Simulation summary

1. rhombohedral perovskite LaAlO3, N_O–Hf_Al, charge 0, C1 symmetry, local vibrational mode: the only one found about its light atoms, an asymmetric Al-N-Hf stretch: r2SCAN (remark: its lab check passed, but had no case like this; the structure changed as it relaxed) harmonic frequency ω 970 cm-1, harmonic vibrational frequency with the defect's ¹⁴N replaced by ¹⁵N 946 cm-1
2. gaseous Cr(CO)5(SMe2), name: pentacarbonyl(dimethyl sulfide)chromium: G0W0@ωB97X-D3(BJ)//ωB97X-D3(BJ) (remark: not checked against measurements) binding energy of occupied level 7, counted from the highest, with levels of like energy grouped 13.7 eV, binding energy of occupied level 8, counted from the highest, with levels of like energy grouped 14.2 eV, binding energy of occupied level 9, counted from the highest, with levels of like energy grouped 15.0 eV, binding energy of occupied level 10, counted from the highest, with levels of like energy grouped 15.0 eV, binding energy of occupied level 11, counted from the highest, with levels of like energy grouped 15.3 eV, binding energy of occupied level 12, counted from the highest, with levels of like energy grouped 15.4 eV
3. the gas-phase dissociative electron attachment e⁻ + NbCl4(NHtBu) → NbCl3(NHtBu) + Cl⁻: ωB97M-V//ωB97X-D3(BJ) (remark: not checked against measurements) 0 K thermochemical threshold energy -0.76 eV
4. 4H-SiC, F_i–F_C, at the k site of C, total magnetic moment 0 μ_B for q = +2 and 1 μ_B for q = +1: HSE06 (remark: such values missed their lab check) 0 K emission peak width (FWHM) for capture of a CBM electron by the +2 charge state 0.28 eV, emission linewidth at 0 K for hole capture by the +1 charge state 0.29 eV
5. Si(100)-(2×1)-H phase with all dimers doubly occupied as H–Si–Si–H, band of the antisymmetric Si-C stretch of CH3 bonded to Si (mixed with the rock of CH3 bonded to Si; one mode per cell) at the reacting site after the step Si-H* + SiMe3Cl → Si-SiMe3* + HCl, A_cell = 1.2 nm²: rev-vdW-DF2 (remark: the product may have lower forms) bond length averaged over the stretching bonds 1.886 Å
6. amorphous oxide of Ga and Zn in the atomic ratio 1:2, O atom (neighbours Ga at 1.82 Å (which has 4 O), Zn at 1.92 Å (4 O), Zn at 1.94 Å (4 O)), pristine structure from quench run 3: HSE06 ΔSCF on r²SCAN geometries (remark: not checked against measurements; a learned potential made the glass) ΔBE(O 1s) relative to the O mean in the defect-free film -0.71 eV
7. reaction Ni(EtCp)2* → Ni(EtCp)* + (EtCp)* on Al-terminated NiAl(100): optB88-vdW//rev-vdW-DF2 (remark: this method puts whole depositions too far uphill) reaction energy relative to isolated adsorbed species, without coadsorbate interactions -3.60 eV
8. reaction Ir(EtCp)(chd)* → Ir(cyclo[C(CHCH3)CHCHCHCH])(chd)* + H* on Ir(111) precovered with 5.6 NH per nm², 1.61 nm² cell, chd: 1,3-cyclohexadiene: r²SCAN+rVV10//rev-vdW-DF2 (remark: the same calculation in rev-vdW-DF2 missed its lab check on clean surfaces' barriers; the barrier may be too high, as the path starts above the reactants' lowest state; counts from the reactant's rearranged layer; the top may be too high, as its layer is in a higher form than the reactant's; the search may have missed a lower arrangement of the layer) apparent activation barrier, referenced to the gas-phase reactant 0.27 eV
9. HCO adsorbed on (111)-oriented rhodium after prior adsorption of 1.9 C₅H₅ groups per nm², lateral cell area: 1.57 nm²: optB88-vdW//rev-vdW-DF2 (remark: the same calculation in rev-vdW-DF2 missed its lab check on clean surfaces) formation energy referenced to gas-phase CH4, H2O and H2 1.11 eV
10. nitrogen-vacancy–fluorine complex near the interface of Si3N4-capped polar GaN, amorphous Si3N4 on GaN(0001) (Ga face), interface no. 1, 1.5 Å from the interface into the Si3N4: HISS (remark: one site in one model; the defect moves or rebonds away from this site; the same calculation in HSE06 missed its lab check) Et − Ev (+2/0), GaN 1.97 eV
11. InGaZnO4 (P2/m), F_i–Al_Ga, cation-ordered cell, M = 3 μB at charge +2, M = 2 μB at charge +1: HSE06 (remark: the same atoms are lower as another defect; such values missed their lab check) 1D effective phonon energy ħΩ, charge +2, +2/+1 CCD 22 meV, Franck–Condon relaxation energy in charge state +1 after a vertical transition from charge state +2 1.24 eV, Huang–Rhys factor for lattice relaxation after the charge-state change +2 → +1, evaluated in charge state +1 36, 1D effective phonon energy ħΩ, charge +1, +2/+1 CCD 30 meV
12. a-In–Ga–Zn–O with cation ratio In:Ga:Zn = 3:1:1, O atom (bonded to 4 In; 3.61 Å from the defect) at an O vacancy (charge 0; the missing O was bonded to 2 In and 2 Zn; nearest metals In at 1.6 Å, In at 1.8 Å, Zn at 2.3 Å, Zn at 2.5 Å and Zn at 3.2 Å): r2SCAN (remark: such values missed their lab check; a learned potential made the glass; includes a lasting rearrangement of the glass) ¹⁷O NMR quadrupolar coupling parameter C_Q -3.28 MHz, asymmetry parameter η of the electric field gradient tensor 0.64